Computed values

* Co2 Ru1 Si2 (No. 139), +2% (001) biaxial strain: mBEEF volume 12 Å³ per atom
* Sc2CO (R-3m): r²SCAN computed band gap 0.8 eV
* SnAs2O6F2 (P-3m1): r²SCAN computed band gap 3.0 eV
* Bi1 Na2 O4 Y1 (No. 10): r2SCAN+D3(BJ)-ATM (remark: without LO-TO splitting) highest zone-center phonon 485 cm⁻¹
* Au1 N1 Sr2 (No. 166): LAK (remark: doubtful: it includes the strain energy of another functional's geometry) formation energy -0.8 eV per atom
* Al1 As2 In2 Sb1 (No. 156), in the unit cell of In2AlP2Sb: MACE-MPA-0 (machine-learned potential) (remark: without LO-TO splitting) highest zone-center phonon 323 cm⁻¹
* Fe1 Pd2 Ru1 Ti8 (No. 139): AM05 (remark: doubtful: it includes the strain energy of another functional's geometry) formation energy -0.4 eV per atom
* ordered Ga0.5Al0.5P (No. 25): PBEsol lowest optical phonon at the zone centre (negative if imaginary) 78.04 cm⁻¹, mean lattice thermal conductivity at 300 K 35.77 W/(m K), mean lattice thermal conductivity at 300 K with a single isotope of each element 36.65 W/(m K)